Simulation summary

Within DSH, Sn2OFBr (space group Cmme) (+5.4% shear strain between [010] and [001]) is found to have a computed band gap of 2.95 eV. Within r2SCAN meta-GGA, L12 Ni3V is found to have a cell length a of 3.530 Å, a density ρ of 8.570 g/cm³, a mean nearest-neighbor separation of 2.496 Å and an average distance from Ni to its 12 nearest neighbors of 2.496 Å. Within DFT (PBEsol), PbSn4Te5 (space group R-3m, no. 166) (remark: without LO-TO splitting) is found to have a highest Γ-point phonon frequency of 135 cm^-1. Hf4PtPd (space group P4/mmm) was studied in r2SCAN meta-GGA, where its average DOS within approximately ±0.2 eV of the Fermi level equals 0.546 states/eV per atom, its free-carrier plasma energy averaged over all directions equals 4.856 eV, its intraband plasma energy for polarisation parallel to the basal plane equals 5.076 eV, its intraband plasma frequency ωp (E ∥ c) equals 4.385 eV, its direction-averaged resistivity scaling figure of merit (ρ0λ) equals 12.58 10⁻¹⁶ Ω m² and its in-plane ρ0 × λ (⊥ c) equals 11.76 10⁻¹⁶ Ω m². Within DFT (PBEsol), AlB4N5 (space group Imm2, no. 44) is found to have a lowest zone-centre optic mode frequency (negative when imaginary) of 292.5 cm^-1, an average high-frequency dielectric constant of 4.759, a lattice thermal conductivity at room temperature, averaged over x, y and z of 198.9 W m-1 K-1, an orientation-averaged phonon thermal conductivity at room temperature for isotopically pure material of 226.0 W m-1 K-1 and an orientationally averaged refractive index in the long-wavelength limit of 2.182. TaSi (space group P-6m2) (on the lattice of TaAs) was studied in DFT (PBEsol), where its computed band gap equals 0.00 eV. Within DFT (PBEsol), HfS2 (space group I4/m, no. 87) (remark: doubtful) is found to have a lattice thermal conductivity perpendicular to the c axis at room temperature of 2.163 W m-1 K-1. CdPbSSe (space group P63mc, no. 186) (at 1 GPa) was studied in rVV10 (remark: without LO-TO splitting), where its highest Γ-point phonon frequency equals 217 cm^-1. Within r2SCAN meta-GGA, Cd4Se5TeZn2 (space group P3m1, no. 156) (at 2 GPa) is found to have a lowest zone-centre optic mode frequency (negative when imaginary) of 19.93 cm^-1. Br5ClIn2Mg2 (space group I4/mmm, no. 139) was studied in GAM, where its ΔEf equals -1.11 eV per atom. Within HSE06 hybrid DFT, HgCdSe2 (space group Pmc21) is found to have a computed band gap of 0.70 eV. Within PET-OMAD-S (machine-learned potential), HgTe3Zn2 (space group P3m1, no. 156) is found to have a single-crystal elastic constant C44 of 15.56 GPa, a Poisson's ratio (Voigt–Reuss–Hill average) of 0.330, an isotropic aggregate VP of 3.246 km s⁻¹, a polycrystalline transverse sound velocity of 1.634 km s⁻¹ and a Debye temperature from elastic wave velocities of 175.3 K. Within MACE-MPA-0+D3(BJ) (machine-learned potential), NaAg3HfS4 (space group P-43m) is found to have a VRH shear modulus G of 12.71 GPa, an isotropic Young's modulus in the Voigt–Reuss–Hill (VRH) scheme of 34.03 GPa, a single-crystal elastic constant C11 of 60.54 GPa, a single-crystal elastic constant C12 of 22.46 GPa, a single-crystal elastic constant C44 of 9.64 GPa and a Poisson's ratio (Voigt–Reuss–Hill average) of 0.339. Within r²SCAN+SOC, GaNiTi (space group P-62m, no. 189) (+0.5% biaxial strain in the (10-10) plane) is found to have an average DOS within approximately ±0.2 eV of the Fermi level of 0.557 states/eV per atom, an energy relative to the unstrained structure of 0.617 meV/atom and an average in-plane stress (σxx + σyy)/2 (tensile > 0) of 1.343 GPa. LaAl2Si2 (space group P-3m1) (+3% biaxial strain in the (0001) plane) was studied in HISS, where its volume equals 22.4 Å3/atom. Within DFT (PBEsol), Ca3Fe2O9Pb (space group P-3m1, no. 164) is found to have a volume of 12.5 Å3/atom. In3PAsSb (space group Cm) was studied in SevenNet-0 (machine-learned potential), where its incompressibility equals 40 GPa. Within vdW-DF3-opt2, CdHg2ZnTe2S2 (space group Amm2) (remark: doubtful: it includes the strain energy of another functional's geometry) is found to have an excess enthalpy over a mechanical mixture of Amm2 CdHg2ZnTe4 and Amm2 CdHg2ZnS4 of 38.90 meV/atom. Within r²SCAN+D3(BJ)-ATM, Au5Ta (space group C2/m, no. 12) (-1.5% biaxial strain in the (001) plane) is found to have a volume of 17.4 Å3/atom. Within AM05, BrCsHRb (space group R3m, no. 160) is found to have a volume of 38.4 Å3/atom. Within TM, ordered Ga0.625Al0.375As (space group Amm2, no. 38) (remark: doubtful: it includes the strain energy of another functional's geometry) is found to have a ΔEf of -0.34 eV per atom. PtAu3 (space group C2/m) (+2.4% biaxial strain in the (001) plane) was studied in r2SCAN meta-GGA, where its cell length a equals 9.736 Å, its b equals 3.010 Å, its density ρ equals 19.11 g/cm³, its mean nearest-neighbor separation equals 2.827 Å, its shortest Pt–neighbor distance in the first coordination shell equals 2.834 Å and its longest Pt–neighbour distance in the first coordination sphere equals 3.010 Å. ordered GaP0.6Sb0.4 (space group R3m, no. 160) (+1% biaxial strain in the (11-20) plane) was studied in DFT (PBEsol), where its energy relative to the unstrained structure equals 1.933 meV/atom and its average in-plane stress (σxx + σyy)/2 (tensile > 0) equals 1.369 GPa. Al6Co4NbTa (space group I4/mmm, no. 139) (+0.5% biaxial strain in the (100) plane) was studied in HSE06 hybrid DFT, where its volume equals 12.9 Å3/atom. CaO6SnY2 (space group R3, no. 146) (+4.5% biaxial strain in the (10-10) plane, other dimensions held) was studied in r2SCAN meta-GGA, where its lowest zone-centre optic mode frequency (negative when imaginary) equals 124.0 cm^-1. Within DFT (PBEsol), GaBNP (space group Pmc21) is found to have a volume of 11.7 Å3/atom. Within r²SCAN+SOC, Sn2Ge3Si3 (space group Pm) is found to have a volume of 24.4 Å3/atom. Within r2SCAN meta-GGA, Al3As3Ga2Sb2 (space group Imm2, no. 44) is found to have a lowest zone-centre optic mode frequency (negative when imaginary) of 55.07 cm^-1. Within DFT (PBEsol), Ba2CuPtSb2 (space group Amm2, no. 38) is found to have a volume of 28.6 Å3/atom. Within MACE-MPA-0 (machine-learned potential), CrRuTiZr (space group P4mm, no. 99) is found to have a ΔEf of -0.26 eV per atom. Within HSE06 hybrid DFT, As3Nb4Rh4Sb (space group P-43m, no. 215) is found to have a computed band gap of 0.00 eV. GaInSTe2 (space group Cc, no. 9) (-1.5% biaxial strain in the (001) plane) was studied in r²SCAN+D3(BJ)-ATM, where its volume equals 30.3 Å3/atom.